First-principles data

At the harmonic transition-state theory on RPBE//rev-vdW-DF2 level, the reaction Hf(HCl)CpNCl2* → HfCpNCl2* + HCl* on Hf/N-terminated HfN(100) (remark: an adsorbate's ring lies on the surface, and has nearly left its metal; freeing the products takes more than this barrier; only an estimate, as no saddle converged; a reactant or product has no intact minimum) shows a 200 °C forward rate constant, log10(k/s⁻¹) of 12.5, a 300 °C forward rate constant, log10(k/s⁻¹) of 12.4 and a 400 °C forward rate constant, log10(k/s⁻¹) of 12.4.

At the harmonic transition-state theory on rev-vdW-DF2 level, CO2* → CO* + O* on Si-terminated Mo3Si(110) with 17.0 O nm⁻² preadsorbed (lateral cell area: 1.35 nm²) (remark: this method missed its lab check on clean surfaces' barriers; the surface itself rearranges; the layer rearranges into a lower form than its reference; an adsorbed state may be short-lived; the layer has a lower arrangement that the search missed; counts from the reactant's rearranged layer; the top may be too high, as its layer is in a higher form than the reactant's; the search may have missed a lower arrangement of the layer; may include a further rebuilding of the surface) shows a 200 °C forward rate constant, log10(k/s⁻¹) of -5.6, a 300 °C forward rate constant, log10(k/s⁻¹) of -2.5 and a 400 °C forward rate constant, log10(k/s⁻¹) of -0.2.

At the harmonic transition-state theory on r2SCAN+rVV10//rev-vdW-DF2 level, cyclo[C(CH2)CCCHCH(O)]* + * → cyclo[C(CH)CCCHCH(O)]* + H* over Ir(100) (remark: the same calculation in rev-vdW-DF2 missed its lab check on barriers) shows a 200 °C forward rate constant, log10(k/s⁻¹) of 5.7, a 300 °C forward rate constant, log10(k/s⁻¹) of 7.1, a 400 °C forward rate constant, log10(k/s⁻¹) of 8.0 and a log10 of the reverse reaction rate per site in s⁻¹ at unit coverages and 300 °C of 7.2.

At the harmonic transition-state theory on rev-vdW-DF2 level, the dissociation of adsorbed HCOOH into COOH* and H* on Ru(0001) bearing 1.3 2,3-dimethyl-1,3-butadiene per nm² (1.59 nm² cell, dmbd: 2,3-dimethylbutadiene) (remark: this method missed its lab check on clean surfaces' barriers) shows a 200 °C forward rate constant, log10(k/s⁻¹) of 10.5, a 300 °C forward rate constant, log10(k/s⁻¹) of 10.8, a 400 °C forward rate constant, log10(k/s⁻¹) of 11.1 and a log10 of the reverse reaction rate per site in s⁻¹ at unit coverages and 300 °C of 2.2.

At the harmonic transition-state theory on optB88-vdW//rev-vdW-DF2 level, the reaction CH3OH* → CH3* + OH* on Rh(111) precovered with 1.3 acac per nm² (1.57 nm² cell, acac: acetylacetonate) (remark: the same calculation in rev-vdW-DF2 missed its lab check on clean surfaces' barriers) shows a 200 °C forward rate constant, log10(k/s⁻¹) of -6.6, a 300 °C forward rate constant, log10(k/s⁻¹) of -3.2, a 400 °C forward rate constant, log10(k/s⁻¹) of -0.7, a log10 of the reverse reaction rate per site in s⁻¹ at unit coverages and 300 °C of -3.9 and a log10(reaction probability per collision from the gas) at 300 °C, site blocking by the layer ignored of -12.4.

At the harmonic transition-state theory on r2SCAN+rVV10//rev-vdW-DF2 level, the elementary step Co(CH2CHCH2)(CO)* → Co(CH2CHCH2)* + CO* on CoSi2(110) with mixed Co/Si termination (remark: the same calculation in rev-vdW-DF2 missed its lab check on barriers) shows a 200 °C forward rate constant, log10(k/s⁻¹) of 9.9, a 300 °C forward rate constant, log10(k/s⁻¹) of 10.4, a 400 °C forward rate constant, log10(k/s⁻¹) of 10.8 and a log10 of the reverse reaction rate per site in s⁻¹ at unit coverages and 300 °C of 1.5.

According to harmonic transition-state theory on r2SCAN+rVV10//rev-vdW-DF2, the surface reaction AlH3(N(CH3)3)(ads) → AlH3(ads) + N(CH3)3(ads) on Pt(111) (remark: the same calculation in rev-vdW-DF2 missed its lab check on barriers; the path may rise further; it probably has a faster way to split; only an estimate, as no saddle converged; further bonds break past the saddle) has a 200 °C forward rate constant, log10(k/s⁻¹) of 9.2, a 300 °C forward rate constant, log10(k/s⁻¹) of 9.8, a 400 °C forward rate constant, log10(k/s⁻¹) of 10.1, a log10 of the reverse reaction rate per site in s⁻¹ at unit coverages and 300 °C of -20.7 and a base-10 logarithm of the reactive sticking coefficient at 300 °C of -0.5.

At the harmonic transition-state theory on r2SCAN+rVV10//rev-vdW-DF2 level, the reaction Al(CH3)3* + WOF4* → Al(CH3)3F* + WOF3* on W(110) (remark: the same calculation in rev-vdW-DF2 missed its lab check on barriers; further bonds break past the saddle) shows a log10 of the forward reaction rate per site in s⁻¹ at unit coverages and 200 °C of 9.0, a log10 of the forward reaction rate per site in s⁻¹ at unit coverages and 300 °C of 9.7 and a log10 of the forward reaction rate per site in s⁻¹ at unit coverages and 400 °C of 10.1.

According to harmonic transition-state theory on optB88-vdW//rev-vdW-DF2, the surface step Co(CO)4(ads) → Co(CO)3(ads) + CO(ads) on Al/Co-terminated CoAl(110) with a preadsorbed H coverage of 4.4 nm⁻² (lateral cell area: 0.91 nm²) (remark: the same calculation in rev-vdW-DF2 missed its lab check on clean surfaces' barriers; it may split as it lands; may be too fast, as any rise to the separated fragments isn't counted) has a 200 °C forward rate constant, log10(k/s⁻¹) of 12.3, a 300 °C forward rate constant, log10(k/s⁻¹) of 12.4 and a 400 °C forward rate constant, log10(k/s⁻¹) of 12.4.

At the harmonic transition-state theory on optB88-vdW//rev-vdW-DF2 level, the reaction Ru(acac)(CO)* → Ru(acac)* + CO* on Al/Ru-terminated RuAl(110) (acac: acetylacetonate) (remark: the same calculation in rev-vdW-DF2 missed its lab check on barriers) shows a 200 °C forward rate constant, log10(k/s⁻¹) of 8.0, a 300 °C forward rate constant, log10(k/s⁻¹) of 9.0, a 400 °C forward rate constant, log10(k/s⁻¹) of 9.7 and a log10 of the reverse reaction rate per site in s⁻¹ at unit coverages and 300 °C of 6.8.

At the harmonic transition-state theory on rev-vdW-DF2 level, CH3F* dissociating to CH3* + F* on Al/Cu-terminated θ-CuAl2(101) (remark: this method missed its lab check on barriers) shows a 200 °C forward rate constant, log10(k/s⁻¹) of 8.8, a 300 °C forward rate constant, log10(k/s⁻¹) of 9.5, a 400 °C forward rate constant, log10(k/s⁻¹) of 9.9, a log10 of the reverse reaction rate per site in s⁻¹ at unit coverages and 300 °C of -9.4 and a base-10 logarithm of the reactive sticking coefficient at 300 °C of -2.9.

At the harmonic transition-state theory on r2SCAN+rVV10//rev-vdW-DF2 level, the CHCHCHCCH + O → CHCCHCHC + OH reaction with all species adsorbed on Cu(111) (remark: the same calculation in rev-vdW-DF2 missed its lab check on barriers) shows a log10 of the forward reaction rate per site in s⁻¹ at unit coverages and 200 °C of 2.8, a log10 of the forward reaction rate per site in s⁻¹ at unit coverages and 300 °C of 4.6, a log10 of the forward reaction rate per site in s⁻¹ at unit coverages and 400 °C of 5.9 and a log10 of the reverse reaction rate per site in s⁻¹ at unit coverages and 300 °C of 3.6.

According to harmonic transition-state theory on RPBE//rev-vdW-DF2, F loss from SiF2N(CH3)2* to give SiFN(CH3)2* and F* on the Si-terminated (210) facet of HfSi (axis convention b < c < a) has a 200 °C forward rate constant, log10(k/s⁻¹) of 10.5, a 300 °C forward rate constant, log10(k/s⁻¹) of 10.9, a 400 °C forward rate constant, log10(k/s⁻¹) of 11.3 and a log10 of the reverse reaction rate per site in s⁻¹ at unit coverages and 300 °C of 7.3.

At the harmonic transition-state theory on RPBE//rev-vdW-DF2 level, the elementary step Al(CH3)3* → Al(CH3)2* + CH3* on NiAl(110) (Al/Ni termination) precovered with 2.1 PF3 per nm² (lateral cell area: 0.94 nm²) (remark: may be too fast, as any rise to the separated fragments isn't counted; the reactant is unbound in this method, so this means little) shows a 200 °C forward rate constant, log10(k/s⁻¹) of 9.7, a 300 °C forward rate constant, log10(k/s⁻¹) of 10.1 and a 400 °C forward rate constant, log10(k/s⁻¹) of 10.5.

According to harmonic transition-state theory on optB88-vdW//rev-vdW-DF2, the reaction SiHCl3* → SiHCl2* + Cl* on Si-terminated tetragonal MoSi2(112) precovered with 1.8 C6H6 per nm² (1.65 nm² cell) (remark: the same calculation in rev-vdW-DF2 missed its lab check on clean surfaces' barriers; a lower path may have been missed; the saddle is mainly another motion than the bond's breaking) has a 200 °C forward rate constant, log10(k/s⁻¹) of 7.1, a 300 °C forward rate constant, log10(k/s⁻¹) of 8.0, a 400 °C forward rate constant, log10(k/s⁻¹) of 8.6 and a log10(reaction probability per collision from the gas) at 300 °C, site blocking by the layer ignored of -1.6.

According to harmonic transition-state theory on rev-vdW-DF2, H transfer from adsorbed SiH3CH3 to the surface, leaving adsorbed SiH2CH3, on Si-terminated C54-TiSi2(111) already bearing 4.4 CH3CH(CH3)O per square nanometer (lateral cell area: 1.36 nm²) (remark: this method missed its lab check on clean surfaces' barriers; the surface itself rearranges; the layer rearranges into a lower form than its reference; an adsorbed state may be short-lived; the layer has a lower arrangement that the search missed; the saddle has no imaginary mode on a rigid slab; counts from the reactant's rearranged layer; the top may be too high, as its layer is in a higher form than the reactant's; the search may have missed a lower arrangement of the layer; may be too fast, as any rise to the separated fragments isn't counted; a reactant or product has no intact minimum) has a 200 °C forward rate constant, log10(k/s⁻¹) of -3.6, a 300 °C forward rate constant, log10(k/s⁻¹) of -1.3 and a 400 °C forward rate constant, log10(k/s⁻¹) of 0.3.